Simulation summary

Bi substituting for In in antiperovskite La3InO in Pm-3m (1 in 8) was studied in LDA (remark: doubtful), where its electronic density of states near the Fermi level (within about 0.4 eV) equals 0.808 states/eV per atom.